First-principles data

When cubic CaSn₃Te₄ (I4̄3m, No. 217) is calculated with r²SCAN, the formation energy from the elements is -0.66 eV atom⁻¹. We ran r²SCAN on orthorhombic Hf₃N₄ (Pbam, No. 55) and found that its formation energy from the elements is -1.86 eV atom⁻¹.